[PBEsol] Ta2WC3 (C2/m), +0.5% biaxial strain in the (001) plane: length of lattice vector a = 13.64 angstrom, length of lattice vector b = 3.136 angstrom, c = 6.204 angstrom, D_calc = 14.96 g/cm3, mean nearest-neighbour distance = 2.199 angstrom, d_min(C–first shell) = 2.193 angstrom
[PBE] Sc2InGaN4 (I4/mmm): length of lattice vector a = 4.517 angstrom, c = 9.023 angstrom, D_calc = 5.961 g/cm3, mean nearest-neighbour distance = 2.207 angstrom, d_min(N–first shell) = 2.124 angstrom, distance from N to its farthest first-shell neighbor = 2.387 angstrom
[PBE] KLaSn2O6 (P4/mmm), at 7.5 GPa: length of lattice vector a = 4.029 angstrom, c = 8.141 angstrom, D_calc = 6.428 g/cm3, mean nearest-neighbour distance = 2.174 angstrom, d_min(O–first shell) = 1.996 angstrom, distance from O to its farthest first-shell neighbor = 2.074 angstrom
[r²SCAN] Cs2AgSbI6 (Fm-3m): length of lattice vector a = 12.03 angstrom, D_calc = 4.794 g/cm3, mean nearest-neighbour distance = 3.249 angstrom
[PBEsol] Sn3C2Ge (P3m1), at 4 GPa: length of lattice vector a = 3.463 angstrom, c = 21.24 angstrom, D_calc = 6.815 g/cm3, mean nearest-neighbour distance = 2.299 angstrom, d_min(Sn–first shell) = 2.133 angstrom, distance from Sn to its farthest first-shell neighbor = 3.463 angstrom
[PBE] Ta3NbTi2C6 (Pm): length of lattice vector a = 5.429 angstrom, length of lattice vector b = 3.141 angstrom, c = 7.681 angstrom, D_calc = 10.19 g/cm3, mean nearest-neighbour distance = 2.196 angstrom, ∠(a, c) of the conventional cell = 90.01 degrees
[PBEsol] Zn3S2Se (P3m1), at 3 GPa: length of lattice vector a = 3.804 angstrom, c = 9.328 angstrom, D_calc = 4.819 g/cm3, mean nearest-neighbour distance = 2.308 angstrom
[PBE+D3(BJ)] Ga4TeSeS2 (P3m1), +1.6% biaxial strain in the (0001) plane: length of lattice vector a = 3.835 angstrom, c = 15.68 angstrom, D_calc = 4.571 g/cm3, mean nearest-neighbour distance = 2.463 angstrom, d_min(Se–first shell) = 2.500 angstrom, distance from Se to its farthest first-shell neighbor = 2.500 angstrom
[PBEsol] magnesium metasilicate (C2/m), +1% biaxial strain in the (001) plane: length of lattice vector a = 10.80 angstrom, length of lattice vector b = 2.829 angstrom, c = 6.291 angstrom, D_calc = 3.596 g/cm3, mean nearest-neighbour distance = 1.779 angstrom, d_min(Si–first shell) = 1.627 angstrom [experimental value: unstrained MgSiO3 (enstatite, Pbca): density 3.25 g/cm³ (natural gem material, typical value)]
[r²SCAN] K2TeBrF6 (Fm-3m), at 2 GPa: length of lattice vector a = 9.508 angstrom, D_calc = 3.089 g/cm3, mean nearest-neighbour distance = 2.351 angstrom, d_min(K–first shell) = 3.383 angstrom, distance from K to its farthest first-shell neighbor = 3.383 angstrom, change in cell volume = -8.986 %
[r²SCAN] lead hafnate (Amm2), -1.2% biaxial strain in the (100) plane: length of lattice vector a = 4.140 angstrom, length of lattice vector b = 5.758 angstrom, c = 5.854 angstrom, D_calc = 10.32 g/cm3, mean nearest-neighbour distance = 2.098 angstrom, d_min(O–first shell) = 2.001 angstrom
[PBE] Sr2Zr2P3Cl3 (Amm2): length of lattice vector a = 6.164 angstrom, length of lattice vector b = 6.223 angstrom, c = 13.09 angstrom, D_calc = 3.683 g/cm3, mean nearest-neighbour distance = 2.672 angstrom, d_min(P–first shell) = 2.293 angstrom